crystal  symmetry  case  theory  result
InScO2 (indium scandium oxide)  R-3m, No. 166  -  DFT-r2SCAN  density 5.220 g/cm³; mean distance to the nearest neighbour 2.091 Å; lattice constant a 3.373 Å; lattice constant c 18.58 Å; mean distance from the Sc site to its 2 nearest neighbours 2.052 Å
InGa2BSb4  Pm, No. 6  +1% biaxial strain parallel to (001)  DFT-r2SCAN  volume 27.9 Å³ per atom
CaMg2As2O8  P-3  -  r2SCAN+rVV10  energy of formation -2.32 eV per atom
LiAgTa2S6 (lithium silver tantalum sulfide)  R3, No. 146  -  DFT-r2SCAN  mean electron mass 0.52 electron masses